Calculated properties

HSE06 run on B4 ZnO, Bi_Zn center, charge +2, spin 1/2, about C3v symmetry, nucleus: Zn with 4 O at 1.92 to 2.05 Å, 2.05 Å from the atom with the most spin, mean of 6 alike (remark: the isotropic part lacks core polarization) finished: a_iso(⁶⁷Zn) = -2.86 MHz, ⁶⁷Zn anisotropic hyperfine constant b (A∥ = a + 2b) = 0.34 MHz